Simulation summary

PET-OMat-S (machine-learned potential) gives FePtPdNi (space group Pmmm) (+1% uniaxial strain along [001]) an E(ε) − E(0) of 0.686 meV atom⁻¹ and a uniaxial stress (+ tensile, − compressive) of 1.587 GPa.
GW (G₀W₀@PBEsol) gives Tl3SbTe3 (space group R3m) (+6.75% shear strain between [0001] and [11-20]) a theoretical E_gap of 0.41 eV.